{"compound": "Ba3PbBr4F4", "space_group": "P4mm, no. 99", "method": "r2SCAN+rVV10 shifted to the HSE06 gap", "long-wavelength index of refraction": 1.88, "high-frequency dielectric constant": 3.54, "real refractive index (589 nm)": 1.92, "long-wavelength birefringence": 0.028, "refractive-index anisotropy at 589 nm": 0.032, "Vd": 31}